Simulation summary

NaInS₂ (10-14) (R-3m) deposited on CoAsS (010) (Pca2₁)
functional: r²SCAN+rVV10
work per unit area to separate the interface into two free surfaces: 0.871 J/m2
shortest interatomic distance across the interface: 2.48 Å
interface dipole barrier: -0.888 eV